formula	system	method	remark	result
bare, unpassivated (-111) surface of the monoclinic polymorph of HfO2	surface Hf atom (bonded to 6 O, and to O of the adsorbate; 1.1 Å below the adsorbate-free surface's top heavy atom) beside intact adsorbed N2O, adsorbed at an areal density of 0.76/nm²	r²SCAN ΔSCF on r²SCAN+rVV10 geometries	its lab check passed, but had no case like this; less sure for a transition metal in a compound	Hf 4f7/2 binding energy shift relative to the substrate peak 0.31 eV; initial-state contribution to the Hf 4f7/2 core-level shift relative to the substrate peak 0.23 eV; Hf 4f7/2 final-state shift vs. the substrate line 0.08 eV
dried amorphous SiO2 surface with strained, exposed Si and a free OH density of 1.4 nm⁻²	Hf atom (bonded to 4 N, and to O of the surface) of intact adsorbed Hf(NEtMe)4, adsorbed at an areal density of 0.69/nm²	r²SCAN ΔSCF on r²SCAN+rVV10 geometries	not checked against measurements; one small patch, and a learned potential made the glass; the surface is metastable, as it has a lower form; at best metastable, as a reacted form is lower; less sure for a transition metal in a compound	Hf 4f7/2 XPS chemical shift vs. Hf bonded to 4 N in TEMAHf vapor 1.44 eV; initial-state part of the Hf 4f7/2 shift (relative to Hf bonded to 4 N in gaseous Hf(NEtMe)4) 2.08 eV; final-state (screening) part of the Hf 4f7/2 shift (relative to Hf bonded to 4 N in gaseous Hf(NEtMe)4) -0.64 eV